Calculated properties

1. Si(111) capped by a monolayer of H, one on each topmost Si, etch step (*Si)3SiH + HF(g) → (*Si)2SiHF + *SiH (HF breaking the Si-Si back bond), in-plane supercell area: 1.15 nm2: transition-state theory on rev-vdW-DF2//r²SCAN+rVV10 (remark: r2SCAN+rVV10 missed its lab check on barriers) log10 of the rate of crossing the barrier in s⁻¹ (from the gas at 1 Torr, per free site, 25 °C) -22.9, log10 of the rate of crossing the barrier in s⁻¹ (from the gas at 1 Torr, per free site, 250 °C) -11.7, log10 of the rate of crossing the barrier in s⁻¹ (from the gas at 1 Torr, per free site, 600 °C) -5.6, log10 of the rate constant of crossing the barrier in s⁻¹ (from the adsorbed state, 25 °C) -15.9
2. amorphous SiO2 with 4.1 OH per nm², reaction O-SiH2I* + H2O → O-SiH2(OH)* + HI (co-reactant's ligand exchange; following O-H* + SiH2I2 → O-SiH2I* + HI; the grafted Si is bonded to one O of the surface), 1.45 nm² cell: transition-state theory on r²SCAN+rVV10 (remark: this method missed its lab check on barriers; one patch of a glass that a learned potential made) log10 of the rate of crossing the barrier in s⁻¹ (from the gas at 1 Torr, per free site, 100 °C) -0.9, log10 of the rate of crossing the barrier in s⁻¹ (from the gas at 1 Torr, per free site, 200 °C) -0.5, log10 of the rate of crossing the barrier in s⁻¹ (from the gas at 1 Torr, per free site, 300 °C) -0.3, log10 of the rate of crossing the barrier in s⁻¹ (from the gas at 1 Torr, per free site, 400 °C) -0.1, log10 of the rate constant of crossing the barrier in s⁻¹ (from the adsorbed state, 100 °C) 3.1, log10 of the rate constant of crossing the barrier in s⁻¹ (from the adsorbed state, 200 °C) 4.8